Within HSE06 on r2SCAN geometries, an O atom (bonded to 2 Ga and 1 Zn; 3.32 Å from the defect) at interstitial H (charge -1; as H on metal; nearest metals Ga at 1.6 Å, Zn at 1.8 Å, Ga at 3.0 Å, Ga at 3.1 Å and Ga at 3.2 Å) in amorphous Ga-Zn mixed oxide with a molar Ga-to-Zn ratio of 2:1 (remark: such values missed their lab check; a learned potential made the glass; usually not the lowest form at this charge; includes a lasting rearrangement of the glass) is found to have an oxygen-17 quadrupolar coupling C_Q of 4.69 MHz.
An O atom (bonded to 3 Ga; 2.35 Å from the defect) at interstitial H (charge -1; as H on metal; nearest metals Zn at 1.7 Å, Ga at 1.7 Å, Ga at 2.6 Å, Ga at 2.6 Å and Ga at 3.3 Å) in amorphous Ga-Zn mixed oxide with a molar Ga-to-Zn ratio of 5:1 was studied in LAK on r2SCAN geometries (remark: such values missed their lab check; a learned potential made the glass; usually not the lowest form at this charge), where its oxygen-17 quadrupolar coupling C_Q equals 5.04 MHz.
Within DFT-r2SCAN, an O atom (bonded to 1 In and 2 Ga; 3.27 Å from the defect) at interstitial H (charge +1; as a hydroxyl; nearest metals Ga at 2.5 Å, Ga at 2.6 Å, Ga at 2.6 Å, Ga at 3.1 Å and Ga at 3.2 Å) in a-In–Ga–Zn–O with cation ratio In:Ga:Zn = 1:4:1 (remark: such values missed their lab check; a learned potential made the glass) is found to have an oxygen-17 quadrupolar coupling C_Q of 4.20 MHz and an asymmetry ηQ of the quadrupole coupling tensor of 0.57.
An O atom (bonded to 3 Ga; 3.09 Å from the defect) at an O vacancy (charge +2; the missing O was bonded to 2 Ga; nearest metals Ga at 2.5 Å, Ga at 2.9 Å, Ga at 3.2 Å, Ga at 3.4 Å and Ga at 3.6 Å) in Ga₂O₃ with an amorphous structure was studied in DFT-r2SCAN (remark: such values missed their lab check; a learned potential made the glass; includes a lasting rearrangement of the glass), where its oxygen-17 quadrupolar coupling C_Q equals 5.80 MHz and its asymmetry ηQ of the quadrupole coupling tensor equals 0.47.